cubic MoSi15F64 (P-43m, cubic) by hybrid DFT (HSE06) => calculated band gap 4.12 eV
La2PdGe (P21/m), (100) surface by DFT (r2SCAN) => work function 2.61 eV